[r²SCAN] tetragonal Nd2OsO5 (I4/m): ΔEf = -2.8 eV per atom